| compound | case | method | remark | infrared intensity per cell for polarization perpendicular to the surface [km/mol] |
|---|---|---|---|---|
| hydroxylated α-cristobalite SiO2(101) (single silanols, 4.9 OH/nm²) | band of the Si-O stretch of OH bonded to In and Si (one mode per cell) at the reacting site after the step O-SiMe3* + InMe3 → O-InMe2* + SiMe4 (earlier: SiMe3(NMe2) binds at O-H and loses NMe2 as HNMe2), A_cell = 1.6 nm² | r2SCAN+rVV10 | not checked against measurements; the product may have lower forms | 61 |